Simulation summary

[HSE06] CrCu4 (C2/m): computed band gap Eg = 0.00 eV
[evGW0@PBEsol] low cristobalite (silicon dioxide), (001) biaxial strain, ε = +0.5%: computed band gap Eg = 8.99 eV; vs experiment: unstrained SiO2 (amorphous, fused silica): band gap 9.0 eV (298 K)
[HSEsol+SOC] 1T-silicon ditelluride (P-3m1): computed band gap Eg = 0.00 eV
[r2SCAN] rhombohedral carbon (R-3m), uniaxial [0001] strain of +3.6%, laterally clamped: computed band gap Eg = 0.00 eV; vs experiment: C (diamond, Fd-3m): band gap 5.45 eV (undoped)
[HSE06] chalcopyrite ZnSiP2 (I-42d), +2% biaxial strain in the (100) plane: computed band gap Eg = 1.95 eV; vs experiment: unstrained ZnSiP2 (I-42d): band gap 2.08 eV (300 K, pseudodirect, reflectance spectra)
[PBEsol+DMFT] Ti2O (Pnnm), on the lattice of Zr2O: computed band gap Eg = 0.00 eV
[SCAN] rhombohedral tungsten disulphide, uniaxially strained by -1.6% along [1-100]: computed band gap Eg = 1.32 eV; vs experiment: unstrained WS2 (3R, R3m): optical gap 2.07 eV
[HSE06] KNbO3 (P4mm): computed band gap Eg = 2.90 eV
[evGW0@r2SCAN] NaHS (I4/m), +1.2% biaxial strain in the (001) plane: computed band gap Eg = 5.35 eV
[SCAN+rVV10] monoclinic Ag10InSn (C2/m): computed band gap Eg = 0.00 eV
[HSE06] Ir3ZnGa2 (P4/mmm): computed band gap Eg = 0.00 eV
[HSE06] Cu4Zn2SiGeSe5S3 (P1): computed band gap Eg = 1.64 eV